| Compound | Space group | Case | Method | Remark | Result |
|---|---|---|---|---|---|
| rutile titanium(IV) oxide | - | Fe_Ti, spin magnetic moments of 3 and 4 μB in charge states +1 and 0, respectively | HSE06 | one charge is never the lowest (negative U); the spin is unsure; a lower electronic state was found; depends on the cell's size; the host also self-traps holes; such barriers missed their lab check, and real ones can be far lower | classical h⁺ capture barrier (CCD curve crossing, q_initial = 0) 0.12 eV |
| hafnium zirconate | #7 | N_O, on the O sublattice with 2 Hf and 1 Zr neighbours, average bond length 2.11 Å, total magnetization 1 μB for q = 0 and 0 μB for q = -1, in a metastable structure at q = -1 | HSE06 | one charge is never the lowest (negative U); the host also self-traps holes; from an extrapolated curve; such barriers missed their lab check, and real ones can be far lower | classical h⁺ capture barrier (CCD curve crossing, q_initial = -1) 0.26 eV |
| wurtzite zinc monoxide | #186 | As_O, spin magnetic moments of 1 and 0 μB in charge states 0 and -1, respectively | r²SCAN | such barriers missed their lab check, and real ones can be far lower | Eb,n (classical, CC diagram, q = 0 before capture) 0.08 eV; Marcus-theory energy barrier to electron capture, initial charge 0 0.08 eV; ΔEb for h⁺ capture (Marcus), initial charge state -1 0.19 eV |
| alpha-calcium difluoride | - | V_F, spin magnetic moments of 0 and 1 μB in charge states +1 and 0, respectively | r²SCAN | from an extrapolated curve; such barriers missed their lab check, and real ones can be far lower | Eb,n (classical, CC diagram, q = +1 before capture) 0.01 eV; Marcus-theory energy barrier to electron capture, initial charge +1 0.01 eV |
| wurtzite GaN | P63mc | F on N's site next to Sc on Ga's site, net spin 0 μB at charge +2 and 1 μB at charge +1 | HISS | one charge is never the lowest (negative U); one vibration describes it poorly; such barriers missed their lab check, and real ones can be far lower | classical h⁺ capture barrier (CCD curve crossing, q_initial = +1) 0.65 eV |
| beta-Ga2O3 | C2/m | Cd on Ga's site, on the Ga site with 6 O neighbours at a mean 2.00 Å, net spin 1 μB at charge 0 and 0 μB at charge -1 | HSE06 | such barriers missed their lab check, and real ones can be far lower | Eb,n (classical, CC diagram, q = 0 before capture) 1.73 eV; Marcus-theory energy barrier to electron capture, initial charge 0 2.24 eV |
| 4H-carborundum | #186 | Mg_Si-Cᵢ, Si(k) site, total magnetization 0 μ_B (q = 0) and 1 μ_B (q = -1) | r²SCAN | such barriers missed their lab check, and real ones can be far lower | classical h⁺ capture barrier (CCD curve crossing, q_initial = -1) 1.00 eV; ΔEb for h⁺ capture (Marcus), initial charge state -1 0.27 eV |
| wurtzite aluminium nitride | - | Sc_Al-Hᵢ, overall spin moment 0 μB when the defect charge is +1, 1 μB when it is 0, metastable arrangement when it is 0 | DD-r2SCAN | one charge is never the lowest (negative U); from an extrapolated curve; such barriers missed their lab check, and real ones can be far lower | Eb,n (classical, CC diagram, q = +1 before capture) 0.06 eV |